[r2SCAN with semicore states] low-density a-InGaZnO4 (ρ = 5.53 g/cm³), Zn atom (bonded to 5 O at 1.90 to 2.27 Å), sample 4, generated by quenching, no defect introduced (remark: such values missed their lab check; a learned potential made the glass): C_Q(⁶⁷Zn) = -21.3 MHz